r2SCAN gives chromium interstitial migration in BN in F-43m (path: the lowest for long-range travel, charge 0) (remark: a rival form or path lies close; a doubtful electronic state; not checked against measurements) a migration energy Em at ΔV/V0 = -1.5% (hydrostatic) of 4.333 eV, a migration energy Em at ΔV/V0 = +1.5% (hydrostatic) of 4.138 eV, an activation energy for migration in the most favorable orientation, (001) biaxial strain of -2% of 4.209 eV, an activation energy for migration in the most favorable orientation, (001) biaxial strain of +2% of 3.658 eV, a lowest migration barrier over all orientations with uniaxial stress along [110] giving -1% strain of 4.118 eV and a lowest migration barrier over all orientations with uniaxial stress along [110] giving +1% strain of 4.111 eV.